Relaxed structures from a DFT study of the reaction Ni(EtCp)2* → Ni(cyclo[C(CHCH3)CHCHCHCH])(EtCp)* + H* on Ni/Si-terminated NiSi(111) precovered with 7.8 Ni per nm²

They can include metastable forms and reference structures, such as a clean host or a free molecule. Learned potentials proposed many of the starting structures, and made any amorphous part.

A slab (Ni68Si64), relaxed in rev-vdW-DF2 with the first 68 atoms held:
132
Lattice="12.7812 0 0 -2.3901 12.0786 0 0 0 30" pbc="T T F"
Si 12.391 1.375 6
Si 5.402 4.395 6
Si 11.195 7.415 6
Si 4.207 10.434 6
Ni 7.761 0.351 6.214
Ni 0.773 3.371 6.214
Ni 6.566 6.391 6.214
Ni -0.422 9.41 6.214
Si 2.795 2.331 6.349
Si 8.588 5.351 6.349
Si 1.6 8.37 6.349
Si 7.393 11.39 6.349
Si 8.068 2.721 6.425
Si 1.08 5.741 6.425
Si 6.873 8.76 6.425
Si -0.115 11.78 6.425
Ni 10.09 1.681 6.56
Ni 3.102 4.701 6.56
Ni 8.895 7.721 6.56
Ni 1.907 10.74 6.56
Si 5.46 0.657 6.774
Si 11.253 3.677 6.774
Si 4.265 6.697 6.774
Si 10.058 9.716 6.774
Ni 4.741 2.824 7.511
Ni 10.534 5.844 7.511
Ni 3.546 8.863 7.511
Ni 9.339 11.883 7.511
Ni 1.213 1.257 7.78
Ni 7.007 4.277 7.78
Ni 0.018 7.296 7.78
Ni 5.811 10.316 7.78
Si 7.483 0.404 8.517
Si 0.494 3.424 8.517
Si 6.288 6.443 8.517
Si -0.701 9.463 8.517
Ni 8.646 2.4 8.731
Ni 1.658 5.42 8.731
Ni 7.451 8.439 8.731
Ni 0.463 11.459 8.731
Si 10.668 1.36 8.866
Si 3.16 1.75 8.942
Si 3.68 4.379 8.866
Si 8.953 4.77 8.942
Si 9.473 7.399 8.866
Si 1.965 7.789 8.942
Si 2.485 10.419 8.866
Si 7.758 10.809 8.942
Ni 5.182 0.71 9.077
Ni 10.975 3.73 9.077
Ni 3.987 6.749 9.077
Ni 9.78 9.769 9.077
Si 6.345 2.706 9.291
Si -0.643 5.725 9.291
Si 5.15 8.745 9.291
Si -1.838 11.765 9.291
Ni -0.167 1.853 10.028
Ni 5.627 4.873 10.028
Ni -1.362 7.892 10.028
Ni 4.432 10.912 10.028
Ni 9.087 0.286 10.296
Ni 2.099 3.305 10.296
Ni 7.892 6.325 10.296
Ni 0.903 9.345 10.296
Si 8.368 2.453 11.033
Si 1.38 5.472 11.033
Si 7.173 8.492 11.033
Si 0.185 11.512 11.033
Ni 3.72 1.446 11.289
Ni 9.513 4.466 11.29
Ni 2.525 7.486 11.29
Ni 8.318 10.506 11.29
Si 5.753 0.347 11.408
Si 11.059 0.759 11.421
Si 11.547 3.366 11.41
Si 4.071 3.777 11.421
Si 4.559 6.387 11.409
Si 9.864 6.797 11.421
Si 10.352 9.406 11.41
Si 2.875 9.817 11.42
Ni 6.088 2.733 11.604
Ni -0.9 5.752 11.604
Ni 4.893 8.774 11.604
Ni -2.096 11.793 11.605
Si 1.386 1.769 11.829
Si 7.179 4.788 11.829
Si 0.191 7.808 11.829
Si 5.983 10.828 11.83
Ni 7.678 0.932 12.547
Ni 0.691 3.953 12.548
Ni 6.484 6.972 12.549
Ni -0.504 9.991 12.548
Ni 9.92 2.205 12.668
Ni 2.934 5.225 12.667
Ni 8.727 8.243 12.667
Ni 1.738 11.265 12.667
Ni 5.359 1.073 13.593
Si 3.2 1.568 13.594
Ni 11.152 4.092 13.596
Si 8.993 4.585 13.596
Ni 4.163 7.114 13.595
Si 2.006 7.609 13.596
Ni 9.955 10.134 13.594
Si 7.797 10.629 13.595
Ni 11.594 0.422 13.658
Ni 4.607 3.439 13.658
Ni 10.398 6.457 13.657
Ni 3.411 9.481 13.656
Ni 0.968 1.846 14.063
Si 6.868 2.667 14.072
Ni 6.762 4.864 14.064
Si -0.124 5.687 14.071
Ni -0.226 7.884 14.064
Si 5.669 8.709 14.071
Ni 5.566 10.905 14.064
Si -1.318 11.728 14.072
Si 9.363 0.712 14.404
Si 2.378 3.731 14.403
Si 8.171 6.749 14.406
Si 1.183 9.771 14.405
Si 11.48 2.304 14.88
Si 4.492 5.323 14.876
Si 10.284 8.342 14.874
Si 3.296 11.362 14.878
Ni 9.089 2.849 14.962
Ni 2.099 5.87 14.957
Ni 7.891 8.89 14.955
Ni 0.905 11.911 14.958
Ni 7.294 0.869 15.259
Ni 0.309 3.889 15.256
Ni 6.1 6.91 15.254
Ni -0.888 9.928 15.253
